First-principles data

Crystal & Symmetry & System & Theory & Result & experiment \\
\hline
ordered YP₀.₇₅Sb₀.₂₅ & Cmmm, no. 65 & - & GGA-PBEsol & lowest zone-center optical phonon frequency (negative if imaginary) 95.94 cm-1 & - \\
ordered InAs₀.₅P₀.₂₅Sb₀.₂₅ & I4̄, no. 82 & (001)-plane biaxial strain: +1% & r²SCAN & lowest zone-center optical phonon frequency (negative if imaginary) 53.19 cm-1 & - \\
B₂Ga₄As₃Sb₃ & P3m1, no. 156 & - & PET-OMat-S+D3(BJ) (machine-learned potential) & lowest zone-center optical phonon frequency (negative if imaginary) 25.02 cm-1 & - \\
ordered In₀.₂₅Al₀.₇₅As₀.₂₅Sb₀.₇₅ & Cm, no. 8 & - & HSE & lowest zone-center optical phonon frequency (negative if imaginary) 43.78 cm-1 & - \\
CsLuSeTe & R3m, no. 160 & - & r²SCAN & lowest zone-center optical phonon frequency (negative if imaginary) 48.63 cm-1; direction-averaged lattice contribution to the thermal conductivity at 300 K 1.792 W/mK; lattice thermal conductivity perpendicular to the c axis at 300 K 2.143 W/mK; lattice contribution to the c-axis thermal conductivity at 300 K 1.091 W/mK; isotropic average of the lattice thermal conductivity tensor at 300 K in the absence of isotopic disorder 1.804 W/mK & - \\
MgAl₂Te₄ & I4̄, no. 82 & - & PET-OMat-S (machine-learned potential) & lowest zone-center optical phonon frequency (negative if imaginary) 56.65 cm-1; direction-averaged lattice contribution to the thermal conductivity at 300 K 3.942 W/mK; lattice thermal conductivity perpendicular to the c axis at 300 K 3.638 W/mK; lattice contribution to the c-axis thermal conductivity at 300 K 4.550 W/mK; isotropic average of the lattice thermal conductivity tensor at 300 K in the absence of isotopic disorder 4.053 W/mK & - \\
K₆OSI₂ & Fm3̄m, no. 225 & - & GGA-PBEsol & lowest zone-center optical phonon frequency (negative if imaginary) -31.66 cm-1; relative permittivity εr (electronic contribution, averaged over directions) 3.195; direction-averaged n(0) 1.788; birefringence (ne − no) 0.000 & - \\
ordered In₀.₅Ga₀.₅Sb & P3m1, no. 156 & - & PET-OMAD-S (machine-learned potential) & lowest zone-center optical phonon frequency (negative if imaginary) 33.65 cm-1; direction-averaged lattice contribution to the thermal conductivity at 300 K 8.707 W/mK; lattice thermal conductivity perpendicular to the c axis at 300 K 8.832 W/mK; lattice contribution to the c-axis thermal conductivity at 300 K 8.458 W/mK; isotropic average of the lattice thermal conductivity tensor at 300 K in the absence of isotopic disorder 8.777 W/mK & In0.5Ga0.5Sb (alloy, F-43m): thermal conductivity = 0.053 W/(cm K) (polycrystal, 300 K) \\